Calculated properties

With r2SCAN on r2SCAN+rVV10 geometries, we obtain for a Zr atom (in C5H6OZr; bonded to O and 5 C, and to 3 O of the surface) of the adsorbed product of the step (O)2Zr(C5H5)(NMe2)* + H2O → (O)2Zr(C5H5)(OH)* + HNMe2 (earlier: ZrCp(NMe2)3 binds at O-H and loses NMe2 as HNMe2, then the grafted group loses NMe2 as HNMe2 to another O-H) on OH-terminated m-ZrO2(-111) (4.5 bridging OH nm⁻²) (at a coverage of 0.75/nm²) (remark: the product may have lower forms) a Bader charge of Zr (ground state) of 2.45 e, a Bader charge of Zr (with the core hole, counting its charge) of 2.42 e and an adsorbate's gain of Bader electrons with the core hole (which overstates the charge transfer) of 0.56.